## Cu$_2$IrGa (P4/mmm)
PET-OMAD-S (machine-learned potential) results
bulk modulus: 194 GPa